Calculated properties

- InGaZnO₄ (space group #10), substitutional technetium impurity at the gallium site, Ga and Zn ordered in rows, charge +3, spin 1/2, about Cs symmetry, nucleus: O with 1 Tc at 1.84 Å and 3 In at 2.34 to 2.38 Å, 1.84 Å from the atom with the most spin: PBEsol on HSE06 geometries isotropic ¹⁷O hyperfine coupling a -1.40 MHz, axial ¹⁷O hyperfine coupling b (A∥ = a + 2b) -14.1 MHz, quadrupole coupling eQVzz/h of ¹⁷O 2.31 MHz, net spin on the atom (in its Voronoi cell) 0.086 electrons
- Hf1 O2 (space group Pca2<sub>1</sub>), N substituting for O (N<sub>O</sub>), charge 0, spin 1/2, on the O site with 3 Hf at a mean 2.10 Å, about C1 symmetry, nucleus: O with 4 Hf at 2.13 to 2.24 Å, 2.78 Å from the atom with the most spin: DD-PBE0 on HSE06 geometries (remark: the electron may be partly the host's own) isotropic ¹⁷O hyperfine coupling a -10.5 MHz, axial ¹⁷O hyperfine coupling b (A∥ = a + 2b) -4.27 MHz, quadrupole coupling eQVzz/h of ¹⁷O -1.55 MHz, net spin on the atom (in its Voronoi cell) 0.025 electrons
- monoclinic ZrO<sub>2</sub> (space group P2<sub>1</sub>/c), Zr self-interstitial (Zr<sub>i</sub>), charge -1, spin 1/2, about C1 symmetry, nucleus: O with 4 Zr at 2.14 to 2.26 Å, 2.15 Å from the atom with the most spin: PBEsol on HSE06 geometries isotropic ¹⁷O hyperfine coupling a -3.22 MHz, axial ¹⁷O hyperfine coupling b (A∥ = a + 2b) -1.89 MHz, net spin on the atom (in its Voronoi cell) 0.015 electrons
- alpha-quartz SiO2 (space group P3221), C on Si's site next to a vacancy of O, charge +1, spin 1/2, about C1 symmetry, nucleus: O with 1 C at 1.27 Å and 1 Si at 1.70 Å, 3.95 Å from the atom with the most spin: PBEsol on HSE06 geometries (remark: this charge is never the stable one) isotropic ¹⁷O hyperfine coupling a -5.03 MHz, axial ¹⁷O hyperfine coupling b (A∥ = a + 2b) -0.86 MHz, quadrupole coupling eQVzz/h of ¹⁷O -9.27 MHz, net spin on the atom (in its Voronoi cell) 0.017 electrons
- ordered Hf<sub>0.5</sub>Zr<sub>0.5</sub>O<sub>2</sub> (space group Pc), Fe substituting for Hf (Fe<sub>Hf</sub>), polar orthorhombic phase, Hf and Zr in alternate (001) planes, charge 0, spin 3, about C1 symmetry, nucleus: O with 1 Fe at 2.09 Å, 1 Hf at 2.31 Å and 1 Zr at 2.32 Å, 2.09 Å from the atom with the most spin: DD-PBE0 on HSE06 geometries (remark: a lower, rearranged state exists) isotropic ¹⁷O hyperfine coupling a -14.7 MHz, axial ¹⁷O hyperfine coupling b (A∥ = a + 2b) -18.9 MHz, quadrupole coupling eQVzz/h of ¹⁷O -12.9 MHz, net spin on the atom (in its Voronoi cell) 0.879 electrons
- α-Al2O3 (space group R-3c), vacancy of Al, charge 0, spin 3/2, about C3 symmetry, nucleus: O with 3 Al at 1.87 to 1.94 Å, with the most spin, mean of 3 alike: r²SCAN on HSE06 geometries (remark: the ground state is unsure; in a test radical the isotropic part was over 25% off the all-electron value) isotropic ¹⁷O hyperfine coupling a -29.8 MHz, axial ¹⁷O hyperfine coupling b (A∥ = a + 2b) -36.7 MHz
- β-Ga<sub>2</sub>O<sub>3</sub>, H interstitial defect adjacent to N substituting for O (H<sub>i</sub>–N<sub>O</sub>), charge +1, spin 1/2, on the O site with 3 Ga at a mean 1.87 Å, about C1 symmetry, nucleus: O with 3 Ga at 1.84 to 1.96 Å, 2.68 Å from the atom with the most spin: HSE (remark: this charge is never the stable one) isotropic ¹⁷O hyperfine coupling a -20.6 MHz, axial ¹⁷O hyperfine coupling b (A∥ = a + 2b) -9.08 MHz, quadrupole coupling eQVzz/h of ¹⁷O 5.69 MHz, field-gradient asymmetry η 0.09, net spin on the atom (in its Voronoi cell) 0.051 electrons, net s spin on the atom (in its PAW sphere) 0.003 electrons
- tetragonal SrTiO3 (space group I4/mcm), vacancy of O next to a vacancy of Sr, charge +1, spin 1/2, on the O site with 4 Sr and 2 Ti at a mean 2.49 Å, about C1 symmetry, nucleus: O with 2 Ti at 1.86 to 1.95 Å and 3 Sr at 2.76 to 2.84 Å, 2.68 Å from the atom with the most spin: r²SCAN on HSE06 geometries (remark: this charge is never the stable one; some of the distortion may be the host's own; in a test radical the isotropic part was over 25% off the all-electron value) isotropic ¹⁷O hyperfine coupling a -3.07 MHz, axial ¹⁷O hyperfine coupling b (A∥ = a + 2b) -3.90 MHz